First-principles data

With r2SCAN+rVV10, we obtain for the (011) surface of YCuS2 in Pnma (remark: perhaps lowered by a distortion) a surface energy of 0.73 J/m².

With r2SCAN+rVV10, we obtain for the (101) surface of As2SeS2 in C2/m a surface energy of 0.23 J/m².